First-principles data

[rVV10] PuCo2Si2 [Fmmm, No. 69], neutral Co-on-Pu antisite (Co_Pu), 30-atom supercell: mean density of states in a window of roughly ±0.4 eV centred on E_F = 1.260 states/eV per atom, near-E_F spin polarization = 16.18 %, net spin magnetization integrated over the cell = 4.72 μ_B, highest spin magnetic moment among all atomic sites = 4.637 μ_B
[PBEsol] Ti7Cu3Al4 [P4mm, No. 99], Nb at the Ti position (Nb_Ti) (site 3 of 7), doped with 7.14% niobium: mean density of states in a window of roughly ±0.4 eV centred on E_F = 0.928 states/eV per atom
[PBEsol] Zr4TiC4N [Imm2, No. 44]: mean density of states in a window of roughly ±0.4 eV centred on E_F = 0.189 states/eV per atom, energy relative to the composition-weighted average of Ti5C4N and Zr5C4N in their Immm forms = 35.53 meV per atom
[PBEsol] GdCo9Si2 [I4_1/amd, No. 141]: mean density of states in a window of roughly ±0.4 eV centred on E_F = 1.238 states/eV per atom, near-E_F spin polarization = -37.67 %, highest spin magnetic moment among all atomic sites = 6.849 μ_B
[PBEsol] InAlAs2 [Amm2, No. 38], Sb at the As position (Sb_As) (next to 1 As), 1 out of 18: mean density of states in a window of roughly ±0.4 eV centred on E_F = 0.327 states/eV per atom
[SG4] W2N3 [P63/mmc], B substituting for N (3-fold site), 1 in 24: mean density of states in a window of roughly ±0.4 eV centred on E_F = 0.235 states/eV per atom
[PBEsol] Ti5Mo5Ge3Si3 [Cm, No. 8], Mn at the Ti position (Mn_Ti) (next to 2 Ge, 2 Mo, 3 Si and 4 Ti), 1 out of 10: mean density of states in a window of roughly ±0.4 eV centred on E_F = 0.606 states/eV per atom, near-E_F spin polarization = 3.34 %, net spin magnetization integrated over the cell = 2.736 μ_B, highest spin magnetic moment among all atomic sites = 2.633 μ_B
[HSE06] Mg2IrSi2 [P4/mbm, No. 127], neutral Ir self-interstitial (Ir_i), 40-atom supercell: mean density of states in a window of roughly ±0.4 eV centred on E_F = 0.156 states/eV per atom
[r2SCAN] Zr3Co2Zn [P4/mmm, No. 123], neutral Co-on-Zr antisite (Co_Zr) (next to 8 Co and 6 Zr), 24-atom supercell (remark: doubtful: the cells may be in different spin or electronic states, so their differences needn't come from the stated change): mean density of states in a window of roughly ±0.4 eV centred on E_F = 0.620 states/eV per atom, net spin magnetization integrated over the cell = 10.44 μ_B
[TM] ScZrZn2 [Fm-3m, No. 225]: mean density of states in a window of roughly ±0.4 eV centred on E_F = 0.808 states/eV per atom
[r2SCAN] IrRhGe4 [Fddd, No. 70], Al at the Ge position (Al_Ge), 1 out of 16: mean density of states in a window of roughly ±0.4 eV centred on E_F = 0.402 states/eV per atom
[r²SCAN-L] CaCu2P2 [P4/nmm]: mean density of states in a window of roughly ±0.4 eV centred on E_F = 0.313 states/eV per atom
[TM] HfRh6Ga [P4/mmm, No. 123]: mean density of states in a window of roughly ±0.4 eV centred on E_F = 0.857 states/eV per atom
[BEEF-vdW] rock salt ZrC, Cd at the Zr position (Cd_Zr), 1 out of 16: mean density of states in a window of roughly ±0.4 eV centred on E_F = 0.249 states/eV per atom
[HISS] Y6As2PTe3 [P-1, No. 2], neutral P self-interstitial (P_i), 36-atom supercell: mean density of states in a window of roughly ±0.4 eV centred on E_F = 0.264 states/eV per atom
[PBEsol] Ta5MoC5 [P1, No. 1]: mean density of states in a window of roughly ±0.4 eV centred on E_F = 0.343 states/eV per atom, energy relative to the composition-weighted average of Mo6C5 and Ta6C5 in their C2/m forms = -7.506 meV per atom
[r2SCAN] theta-TaN [P-6m2]: mean density of states in a window of roughly ±0.4 eV centred on E_F = 0.039 states/eV per atom
[AM05] CrB-type NbB: mean density of states in a window of roughly ±0.4 eV centred on E_F = 0.249 states/eV per atom
[HSE06] Zr3Ge2 [P4/mbm, No. 127]: mean density of states in a window of roughly ±0.4 eV centred on E_F = 0.581 states/eV per atom
[r2SCAN] NbWMo2Se8 [Cm, No. 8], neutral Se-on-Mo antisite (Se_Mo) (site 2 of 2), 24-atom supercell: mean density of states in a window of roughly ±0.4 eV centred on E_F = 0.423 states/eV per atom
[r2SCAN] Pt3Cu [C2/m, No. 12], neutral vacancy on the Pt sublattice (V_Pt) (next to 12 Pt), 36-atom supercell: mean density of states in a window of roughly ±0.4 eV centred on E_F = 0.992 states/eV per atom
[HSE06] LuPd2Au2 [C2/m, No. 12]: mean density of states in a window of roughly ±0.4 eV centred on E_F = 0.346 states/eV per atom
[r²SCAN+SOC] CaRuZn [C2/m, No. 12]: mean density of states in a window of roughly ±0.4 eV centred on E_F = 0.576 states/eV per atom
[r2SCAN] Ca3Mg8La [R3m], Cu substituting for Mg (site 1 of 4), 1 in 32: mean density of states in a window of roughly ±0.4 eV centred on E_F = 0.673 states/eV per atom